DFT results

Calculations on La2SnO5 in Pbam with HSE06 yield a lattice constant a of 6.599 Å, a lattice constant b of 9.691 Å, a lattice constant c of 3.379 Å, a density of 7.325 g/cm³, a mean distance to the nearest neighbour of 2.202 Å and a shortest distance between two atoms of 2.066 Å.
Calculations on tetragonal Zr4AlAs in P4/mcc, #124 with PET-OMAD-S (machine-learned potential) yield a volume of 19.8 Å³/atom.
Calculations on the (0001) surface of Cu3Ge in P63/mmc (12.5 Å film) with MACE-MPA-0 (machine-learned potential) yield a surface energy of 0.89 J/m2.
With SevenNet-l3i5 (machine-learned potential), we obtain for monoclinic La4Rh4InGa in C2/m, #12 a bulk modulus of 77 GPa.
Calculations on La4SOSe4 in Amm2 with HSE06 (remark: doubtful: it includes the strain energy of another functional's geometry) yield an energy of mixing from La2SSe2 and La2OSe2 in the Cmcm structure of -20.73 meV/atom.
With HLE17, we obtain for the (100) surface of K4AgCl5 in I4 (14.3 Å film) an electron affinity of 2.26 eV.
Calculations on a neutral Ir vacancy defect in cubic Ir2ZnGa in Fm-3m, #225 (32-atom cell, from the pure elements) with r2SCAN+SOC (remark: doubtful) yield a defect formation energy of 0.85 eV.
With HSEsol, we obtain for a (110) film of La3CuO6 (about 10 Å thick (on the ordered crystal's own axes), with S for the outermost O) a theoretical smallest direct gap of 1.455 eV.
With EAM (force field), we obtain for hexagonal MoNiCu in P-6m2, #187 a bulk modulus of 126 GPa.
Calculations on a neutral Sn-on-Ti antisite defect in tetragonal TiRh2Sn in I4/mmm, #139 (32-atom cell, from the pure elements) with r2SCAN+SOC yield a defect formation energy of 2.48 eV.
Calculations on Lu4Se3S in Pm-3m with HSE06 yield a volume of 21.5 Å³/atom.
Calculations on a neutral Br interstitial in CsBi2Br7 in P-1 (40-atom cell) with r2SCAN (remark: doubtful) yield a theoretical widest gap near the Fermi level of 1.968 eV.